DFT results

Ge2Te3 in R-3m
functional: rev-vdW-DF2
atomic volume: 27.2 A^3/atom

LiCa4InAs4 in P21
functional: r2SCAN
atomic volume: 25.1 A^3/atom